Calculated properties

W2Si3As3Se4 [P-6, #174] by TASK → excess of the minimum direct energy gap over Eg (DFT, TASK functional) 0.22 eV
Li2In4AlAs3Se4 [I-4m2, #119] by TASK → excess of the minimum direct energy gap over Eg (DFT, TASK functional) 0.00 eV
Be2Al2O5 [C222_1, #20] by TASK → excess of the minimum direct energy gap over Eg (DFT, TASK functional) 0.10 eV
ZnBeSe2 [I-42d] by TASK → excess of the minimum direct energy gap over Eg (DFT, TASK functional) 0.00 eV